r2SCAN+rVV10 run on BrHg2N in P63/mmc finished: field gradient Vzz (N) = 0.67 ×10²¹ V/m², field gradient's asymmetry (N) = 0.00, quadrupole coupling size (N) = 0.330 MHz, highest NQR line (N) = 0.248 MHz